## Si(111) surface capped with one H per outermost atom and then modified by adding HCl at an areal density of 1.7 nm⁻², recoil ejection of Cl from the surface, Cl atom 0.26 Å below the topmost atom, with 1 Cl-Si bond to the surface, 4.911 eV recoil along the outward surface normal, 1.15 nm² cell, 0 K, single trajectory
r²SCAN molecular dynamics results
greatest force pulling the Cl back: 2.64 eV/Å
rise of the Cl at the greatest force: 0.51 Å
angle of its flight from the normal (as the Cl comes clear): 1 degrees
kinetic energy of its lateral motion (as the Cl comes clear): 0.00 eV
kinetic energy of the slab (as the Cl comes clear): 0.22 eV
largest displacement in the slab (as the Cl comes clear): 0.32 Å

## Σ5 (001) twist grain boundary in diamond-cubic Ge
HSE results
remark: not checked against measurements
grain boundary energy: 0.717 J/m²